1. BiMnSe2I (C2/m): r2SCAN+rVV10 magnetic moment 0.00 Bohr magnetons per atom
2. Cr2Se3 (P-31c): r2SCAN meta-GGA magnetic moment 1.20 Bohr magnetons per atom
3. Ba2Ru3O10 (C2/m): r2SCAN meta-GGA magnetic moment 0.00 Bohr magnetons per atom
4. Sr3IrO6 (P21/c): r2SCAN meta-GGA magnetic moment 0.00 Bohr magnetons per atom
5. AuSiF6 (P-1): r2SCAN meta-GGA magnetic moment 0.00 Bohr magnetons per atom
6. Cu2(OH)3Cl (P21/m): r2SCAN+rVV10 magnetic moment 0.00 Bohr magnetons per atom
7. Ba6ZnRu2O12 (C2/m): r2SCAN meta-GGA magnetic moment 0.00 Bohr magnetons per atom
8. Sr3CoON2 (P4/mmm): r2SCAN meta-GGA magnetic moment 0.00 Bohr magnetons per atom
9. MnZr(AsO4)2 (I-4m2): r2SCAN+U magnetic moment 0.00 Bohr magnetons per atom
10. gillespite II (BaFeSi4O10): r2SCAN+U magnetic moment 0.25 Bohr magnetons per atom
11. Y5Pt2O12 (C2/m): r2SCAN meta-GGA magnetic moment 0.05 Bohr magnetons per atom
12. Y5N (R-3m): r2SCAN meta-GGA magnetic moment 0.10 Bohr magnetons per atom
13. CuAl2O4 (I41/amd): r2SCAN meta-GGA magnetic moment 0.00 Bohr magnetons per atom
14. tavorite-type NaFe(SO4)F: r2SCAN+U magnetic moment 0.00 Bohr magnetons per atom
15. RbCrF5 (Pmc21): r2SCAN+U magnetic moment 0.00 Bohr magnetons per atom
16. LaCoIn5 (P4/mmm): r2SCAN meta-GGA magnetic moment 0.00 Bohr magnetons per atom